DFT results

| Crystal | System | Theory | Remark | Smallest-magnitude principal value of the ¹⁷⁷Hf hyperfine tensor [MHz] | Intermediate-magnitude principal value of the ¹⁷⁷Hf hyperfine tensor [MHz] | ¹⁷⁷Hf A-tensor eigenvalue of largest magnitude [MHz] |
|---|---|---|---|---|---|---|
| monoclinic HfO2 | Hf_i center, charge +3, spin 1/2, about C1 symmetry, nucleus: Hf with 7 O at 2.02 to 2.38 Å and 1 Hf at 2.56 Å, part of the defect and with the most spin | HSE06 | hardly checked against measurements for such a metal; the orbital term is left out, and may be large; the isotropic part lacks core polarization | -18.6 | 22.7 | -28.3 |